Calculated properties

* Ga1 In2 S1 Se2, 2D sheet: SCAN (remark: doubtful: it includes the strain energy of another functional's geometry) ΔE_mix vs. isostructural 2D In₂GaSe₃ and 2D In₂GaS₃ 0.453 meV/atom
* Ga2 In4 S3 Se3, 2D sheet: GGA-PBEsol (remark: doubtful: it includes the strain energy of another functional's geometry) ΔE_mix vs. isostructural 2D In₂GaSe₃ and 2D In₂GaS₃ 5.961 meV/atom